DFT results

Task: estimate the r²SCAN+rVV10 with HSE06 band edges result for Te3SeO8(001) with an InGaAs2(100) [zincblende (110)] overlayer.
Answer: valence-band offset (InGaAs2 minus Te3SeO8) 2.72 eV and conduction-band offset (InGaAs2 minus Te3SeO8) -0.63 eV

Task: estimate the r²SCAN+rVV10 with dielectric-dependent hybrid r²SCAN band edges result for InGaAs2(001) [zincblende (100)] with a gallium antimonide (100) overlayer, coincidence cell 4 (remark: not checked against measurements).
Answer: valence-band offset (GaSb minus InGaAs2) 0.54 eV and conduction-band offset (GaSb minus InGaAs2) 0.52 eV

Q: What does r²SCAN+rVV10 with HSE06 band edges give for AlGaN2(010) [wurtzite (10-10)] with a Cu2CdSiS4(110) overlayer?
A: The valence-band offset (Cu2CdSiS4 minus AlGaN2) is 1.57 eV and the conduction-band offset (Cu2CdSiS4 minus AlGaN2) is -0.46 eV.

Task: estimate the r²SCAN+rVV10 with HSE06 band edges result for Li2PdO2(011) with a magnesium orthogermanate (111) overlayer.
Answer: valence-band offset (Mg2GeO4 minus Li2PdO2) -1.80 eV and conduction-band offset (Mg2GeO4 minus Li2PdO2) 0.21 eV

Q: What does r²SCAN+rVV10 with HSE06 band edges give for CaCd2Sb2(0001) with a lanthanum oxybromide (001) overlayer?
A: The valence-band offset (LaOBr minus CaCd2Sb2) is -4.09 eV and the conduction-band offset (LaOBr minus CaCd2Sb2) is 0.36 eV.

Q: What does r²SCAN+rVV10 with HSE06 band edges give for P-6c2 BaTiSi3O9(0001) on Pm-3m CsAu(110)?
A: The valence-band offset (BaTiSi3O9 minus CsAu) is -3.89 eV and the conduction-band offset (BaTiSi3O9 minus CsAu) is 0.11 eV.

Task: estimate the r²SCAN+rVV10 with HSE06 band edges result for I-42d ZnGeP2(110) on F-43m CuCl(110) (remark: this method missed its lab check).
Answer: valence-band offset (ZnGeP2 minus CuCl) 0.28 eV and conduction-band offset (ZnGeP2 minus CuCl) -0.22 eV

Task: estimate the r²SCAN+rVV10 with HSE06 band edges result for scandium fluoride (110) with a strontium nitride bromide (10-14) overlayer.
Answer: valence-band offset (Sr2NBr minus ScF3) 5.78 eV and conduction-band offset (Sr2NBr minus ScF3) -0.14 eV

Q: What does r²SCAN+rVV10 with HSE06 band edges give for ScNiSb(110) with a zirconium triselenide (001) overlayer?
A: The valence-band offset (ZrSe3 minus ScNiSb) is -0.86 eV and the conduction-band offset (ZrSe3 minus ScNiSb) is -0.28 eV.

Task: estimate the HSE result for zinc germanium arsenide (100) with an AlInAs2(001) [zincblende (100)] overlayer, coincidence cell 3 (remark: not checked against measurements).
Answer: valence-band offset (AlInAs2 minus ZnGeAs2) -0.24 eV and conduction-band offset (AlInAs2 minus ZnGeAs2) 0.13 eV

Task: estimate the r²SCAN+rVV10 with HSE06 band edges result for Bi2TeO6(010) with a cubic lead titanate (100) overlayer.
Answer: valence-band offset (PbTiO3 minus Bi2TeO6) 1.02 eV and conduction-band offset (PbTiO3 minus Bi2TeO6) 0.76 eV

Task: estimate the r²SCAN+rVV10 with HSE06 band edges result for thallium monoselenide (110) with a red lead (110) overlayer.
Answer: valence-band offset (Pb3O4 minus TlSe) -1.23 eV and conduction-band offset (Pb3O4 minus TlSe) -0.01 eV